InAl4As3Bi2 (Imm2) | r²SCAN | theoretical lowest direct bandgap: 0.558 eV
orthorhombic ordered ZnTe0.5S0.5 (Pmc21) | GW (G₀W₀@PBE) | theoretical VBM–CBM gap: 2.2 eV [lab value: ZnTe0.5S0.5 (alloy): band gap = 2.36 eV]
RuAl2 (Fddd), -1% biaxial strain in the (100) plane | r²SCAN (remark: without LO-TO splitting) | ω_max(Γ): 486 cm⁻¹
trigonal Ga2InN3 (P3m1), +1.2% biaxial strain in the (0001) plane | HSE | theoretical lowest direct bandgap: 1.537 eV
orthorhombic SnZn2Sc2 (Cmmm) | r²SCAN | mean density of states in a window of roughly ±0.2 eV centred on EF: 0.801 states/eV per atom | direction-averaged Drude plasma frequency: 4.203 eV | orientation-averaged ρλ product: 12.67 10⁻¹⁶ Ω m²
rhombohedral In2C3N6 (R32) | r²SCAN | theoretical VBM–CBM gap: 2.4 eV
tetragonal CrLu2O6 (I-42m), +3% shear strain between [110] and [001] | r²SCAN (remark: without LO-TO splitting) | ω_max(Γ): 981 cm⁻¹
rhombohedral Al3B2As5 (R3m), on the lattice of Al3B2P5 | GGA-PBEsol | theoretical lowest direct bandgap: 0.838 eV
AgCu (P63/mmc), on the lattice of SnCu | vdW-DF3-opt2 | theoretical VBM–CBM gap: 0.0 eV
Ga2In2TeS3Se2 (P1) | r²SCAN | min. optical phonon freq. at Γ (imag. as negative): 44.33 cm⁻¹
orthorhombic ZnNiVTi3 (Imm2) | DFT-LDA (remark: doubtful: it includes the strain energy of another functional's geometry) | formation enthalpy: -0.1 eV atom⁻¹
tetragonal SnTl2ZnAs4 (I-42m) | MACE-MPA-0 (machine-learned potential) (remark: without LO-TO splitting) | ω_max(Γ): 195 cm⁻¹
orthorhombic ordered Zr0.5Hf0.5N (Pmma) | HSE | theoretical VBM–CBM gap: 0.0 eV
cubic CuRh2Ge (Fm-3m) | rSCAN | mean density of states in a window of roughly ±0.2 eV centred on EF: 0.371 states/eV per atom | mean Fermi velocity ⟨vF⟩: 5.453 10⁵ m/s
rhombohedral ZnGeN2 (R-3m) | HSE | min. optical phonon freq. at Γ (imag. as negative): 98.49 cm⁻¹
cubic TaAlPb2O6 (Fm-3m) | OFR2 | hole effective mass (harmonic mean over directions): 0.449 m₀